{"compound": "Nb2WMoSe8", "space_group": "Pmm2", "system": "-2.25% uniaxial strain along [001], other dimensions held", "method": "r2SCAN+D3(BJ)", "average nearest-neighbor distance ⟨dNN⟩ [Å]": 2.534, "shortest W–neighbor distance in the first coordination shell [Å]": 2.511, "longest center-to-vertex distance in the W coordination polyhedron [Å]": 2.550}